N2 adsorbate on a dried a-SiO2 slab with strained, exposed Si and 1.4 free OH groups/nm², coverage 0.69 × 10¹⁴ cm⁻², molecular state by rev-vdW-DF2//r2SCAN+rVV10 (remark: the same calculation in r2SCAN+rVV10 missed its lab check; one small patch, and a learned potential made the glass; the surface is metastable, as it has a lower form) → adsorption energy, negative when adsorption is favourable -0.18 eV
a-InGaZnO4 (cooling rate 3 K/ps), Zn atom (bonded to 4 O; 3.45 Å from the defect) at an O vacancy holding one H (charge -1; as H on metal; the missing O was bonded to 2 In, 1 Ga and 1 Zn; nearest metals In at 1.3 Å, In at 2.1 Å, Ga at 2.3 Å, Zn at 2.7 Å and Ga at 3.4 Å) by HSE06 on r2SCAN geometries (remark: such values missed their lab check; a learned potential made the glass; metals trap two of the electrons, and in HSE06 such forms are almost never as stable as charge +1) → ⁶⁷Zn quadrupolar coupling constant C_Q 26.3 MHz
a shorted capacitor of tetragonal (P4mm) PbTiO3 (001) between V(001) electrodes, 16 cation planes thick, ending in TiO2 below and PbO above, bcc V strained to fit the film, abrupt single-domain model, polarized away from the top interface, planes counted from the interface that the polarization points away from by r2SCAN+rVV10 (remark: not checked against measurements; the electrode is strained by up to 7.9%) → local density of states at the Fermi energy in cation plane 7 0.0024 per eV per cation, local density of states at the Fermi energy in cation plane 8 0.22 per eV per cation, local density of states at the Fermi energy in cation plane 9 0.0034 per eV per cation, local density of states at the Fermi energy in cation plane 10 0.33 per eV per cation, local density of states at the Fermi energy in cation plane 11 0.0050 per eV per cation, local density of states at the Fermi energy in cation plane 12 0.52 per eV per cation
K2Hg7 (space group P-3m1), r2SCAN structure by HSE06 + Boltzmann transport with a constant mean free path (remark: not checked against measurements) → three-axis-averaged transverse orbital Δρ/ρ(0) at Bℓ = 100 T nm (ℓ the mean free path) 3.1 %, three-axis-averaged transverse orbital Δρ/ρ(0) at Bℓ = 1000 T nm (ℓ the mean free path) 69 %, longitudinal orbital magnetoresistance Δρ/ρ at Bℓ = 100 T nm, averaged over three axes 1.3 %, longitudinal orbital magnetoresistance Δρ/ρ at Bℓ = 1000 T nm, averaged over three axes 21 %
formation of Mo(CH3C(O)CHC(CH2)O)(acac)* and OH* from Mo(acac)2* and O* on Mo(321), acac: acetylacetonate by r2SCAN+rVV10//rev-vdW-DF2 (remark: the same calculation in rev-vdW-DF2 missed its lab check) → E_a relative to separately adsorbed reactants 1.04 eV
the reaction AlCl3* → AlCl2* + Cl* on Cu(111) by r2SCAN+rVV10//rev-vdW-DF2 (remark: this method puts whole depositions too far uphill) → ΔE_rxn (species adsorbed separately) 0.07 eV
amorphous Ta2O5, reaction Ta-O + H2O → Ta-OH + H-O of one molecule with one Ta-O bond, lowest found in a search over such bonds by rev-vdW-DF2 on r2SCAN+rVV10 geometries (remark: barely checked against measurements; a learned potential made the glass; probably about 0.2 eV too low, to judge by coupled cluster on molecules; the search is unsure in glasses with a metal; the attacked bond doesn't fully break) → transition-state energy relative to the gas-phase molecule and pristine glass -0.31 eV
Na + La system (two neutral atoms in free space), CM-frame energies, classical scattering off the repulsive wall of the lowest electronic state found by scalar-relativistic ωB97M-V (remark: not checked against measurements) → momentum-transport cross section for collisions at 100 eV 3.92 Å², momentum-transport cross section for collisions at 300 eV 2.21 Å², momentum-transport cross section for collisions at 1000 eV 1.12 Å², momentum-transport cross section for collisions at 3000 eV 0.527 Å²
hydroxylated (0001) surface of wurtzite-type ZnO, bearing 5.6 bridging OH groups per square nanometre, reaction O-H* + ZrCp(NMe2)3 → O-Zr(C5H5)(NMe2)2* + HNMe2 (first ligand exchange), 1.08 nm² supercell by RPBE//r2SCAN+rVV10 (remark: not checked against measurements; the polar slab has an unscreened field) → adsorption energy before reaction, E(adsorbed) − E(separated) 0.45 eV, best-site reaction energy including product desorption, from separated reactants to separated products (best of the sites found) -1.02 eV
H-terminated InP(001)-(2×2), reaction As2(g) → As2* (adsorption of a growth species), 1 H/dimer, cell area 1.39 nm² by rev-vdW-DF2//r2SCAN+rVV10 (remark: not checked against measurements) → E_ads (negative for exothermic adsorption) -0.85 eV
SiH4 on CsCl-structured RuSi(110), mixed Ru/Si termination by rev-vdW-DF2 (remark: some starts fell apart, so it may be short-lived) → ΔE_ZPE upon adsorption 0.02 eV, q_Bader(ads) 0.07 e, adsorption-induced work function change at a coverage of one adsorbate per 0.97 nm² -0.22 eV, highest-frequency harmonic mode of the adsorbate 2135 cm-1
monoclinic hafnium dioxide (space group P2_1/c), pair made of C on the O site and Mg on the Hf site, charge +1, at a 3-fold site of O, C1 symmetry, local vibrational mode: the only one by HSE06 at r2SCAN's lattice (remark: its lab check passed, but had no case like this) → harmonic wavenumber ν̃ 1065 cm-1
Cu3Sn (space group P6_3/mmc), (11-20) surface orientation, in-plane transport direction orthogonal to [0001], no grain boundaries, purely diffuse surface scattering by r2SCAN + a Boltzmann size-effect model (remark: not checked against measurements; its bulk resistivity comes from a calculation that missed its lab check) → thin-film resistivity at 295 K and 5 nm thickness 18.5 micro-ohm cm, thin-film resistivity at 295 K and 10 nm thickness 13.0 micro-ohm cm, thin-film resistivity at 295 K and 20 nm thickness 10.1 micro-ohm cm
the intermediate in the aqueous oxidation of the Si-Ge bond of SiH(GeH3)(OH)-GeH3 (a cluster model of SiGe) by HO2⁻, 3 further explicit waters, etchant at 1 mol/L, multistep oxidation; at this point: adduct by B3LYP-D4/C-PCM → length of the Si–Ge bond to the leaving group 2.553 Å
ZrSiO4 (space group I41/amd), P on Si's site, in its lowest form at each charge by r2SCAN meta-GGA (remark: not checked against measurements) → relaxation volume for q = -1, E_F at the VBM 5.2 Å3, V_rel (q = -1, E_F = CBM) 0.8 Å3, dE_f/dε_∥ ((001) biaxial strain, tension positive, charge state -1, E_F = E_VBM) -19 meV/%, dE_f/dε for uniaxial stress ∥ [100] (ε > 0 in tension, q = -1, E_F = E_VBM, min. over orientations) -12 meV/%, max ∂E_form/∂ε for [100] uniaxial stress, tension positive, maximum taken over orientations, charge state q = -1, ε_F = VBM -6 meV/%
V_O with 2 added F near the a-Al2O3/a-In3GaZn2O8 interface, d_int = 6.7 Å (in a-In3GaZn2O8, from interface #2) by r2SCAN meta-GGA (remark: one site in one model; the defect moves or rebonds away from this site; a lower structure may be missing; not checked against measurements) → passivation energy gain relative to 2 free F atoms (positive = bound), for the Fermi level at E_V in a-In3GaZn2O8 5.06 eV, E_bind(2 F) referenced to free atoms, positive for binding, at E_F = midgap of a-In3GaZn2O8 6.24 eV, E_bind(2 F) referenced to free atoms, positive for binding, at E_F = E_C of a-In3GaZn2O8 7.42 eV
fluorinated monoclinic ZrO2(-111) surface at a F coverage of 18.0 nm⁻², ligand transfer F* + GaCl3 → Cl* + GaFCl2, which hands Cl to a top Zr atom (originally bonded to 5 F and 3 O), 1.33 nm² supercell by transition-state theory on HSE06-D3(BJ)//r2SCAN+rVV10 (remark: r2SCAN+rVV10 missed its lab check on barriers; a higher saddle may lie on the way; a lower path may exist; other bonds change too; the barrier may be largely the molecule's release from another site; the products lie above the transition state; the starting site has a lower form; the surface is metastable, as it has a lower form) → log10 r (r in s⁻¹ per free site) from the gas phase at 1 Torr, 250 °C 3.3, log10 r (r in s⁻¹ per free site) from the gas phase at 1 Torr, 350 °C 2.9, log10 of the first-order rate constant in s⁻¹ for reaction of the adsorbed reactant at 150 °C 3.3, log10 of the first-order rate constant in s⁻¹ for reaction of the adsorbed reactant at 250 °C 5.0, log10 of the first-order rate constant in s⁻¹ for reaction of the adsorbed reactant at 350 °C 6.2
4H-SiC (space group P6₃mc) with 0.781% of the Si atoms replaced by Te (3.8×10²⁰ cm⁻³), r2SCAN cell dimensions of the dopant-free crystal, periodic neutral dopants, h site 4-fold coordinated by C, local point group 3m, spin-orbit effects excluded by TASK on r2SCAN geometries (remark: not checked against measurements; another form is close in energy, and other methods may prefer it) → M_rms·V_cell for dopant scattering of electrons (q = 1.18 Å⁻¹, states 0.00 eV from E_c) 62 eV Å³
SrPd2Bi2 (space group P21/m), r2SCAN structure, axes b < a < c by LAK (remark: without dispersion, so weakly bound layers or chains may lie too far apart) → resistivity-mean free path product ρλ in the constant-λ approximation (from the orientationally averaged conductivity) 19.6 ×10⁻¹⁶ Ω m²
amorphous InZnO_x (In/Zn = 1/1), Zn atom (bonded to 4 O; 3.17 Å from the defect) (the lower in shift of 2 such) at an O vacancy holding two H (charge +2; as one H on metal and a hydroxyl; the missing O was bonded to 3 In and 1 Zn; nearest metals Zn at 1.9 Å, In at 2.2 Å, In at 2.2 Å, In at 2.7 Å and Zn at 3.3 Å) by r2SCAN meta-GGA (remark: not checked against measurements; a learned potential made the glass; the structure isn't a minimum in HSE06; without the cell's charged background, about 0.2 eV higher per unit of positive charge; with the core hole its sign may differ) → initial-state Zn 1s core-level shift (CLS) from the mean Zn binding energy in the defect-free film -0.21 eV, initial-state Zn 1s core-level shift (CLS) from the same atom's binding energy in the pristine structure 0.01 eV
Cl + Ca system (two neutral atoms in free space), lowest state found, referenced to the free atoms by scalar-relativistic LDA (remark: not checked against measurements) → two-body interaction energy at 1.6 Å separation 4.703 eV, two-body interaction energy at 1.8 Å separation -1.019 eV, two-body interaction energy at 2 Å separation -3.693 eV
gaseous [TaF5]2 by PBE0-D3(BJ) → smallest Ta-F interatomic distance, central atom to ligand 1.831 Å, max. Ta-F bond length (central atom to ligand) 2.090 Å, IAO charge on the central Ta 2.25 e, QTAIM atomic charge q(Ta) at the central atom 3.29 e, separation of the two central atoms 3.418 Å
Si0.5Ge0.5(100), with OH on each dimer's Si and H on its Ge, on alternate sides of the row, recoil ejection of H from the surface, outermost H atom with 1 H-O bond to the surface, recoil along the outward surface normal, 1.22 nm² cell, 0 K by RPBE on r2SCAN geometries (remark: not checked against measurements) → single-point removal energy of neutral H with no geometry optimization 4.01 eV
bare TiN(100) surface, MoCl5 adsorbed on a full inhibitor layer of benzenethiol (bound by PhSH → C6H5S* + ½ H2; 2.8 per nm²), cell footprint 1.78 nm², gas pressure set to 10 Pa by transition-state theory on r2SCAN+rVV10 (remark: not checked against measurements; with estimated vibrations) → common logarithm of the fraction of sites occupied by the intact molecule at equilibrium at 400 °C, disregarding reactions 0.0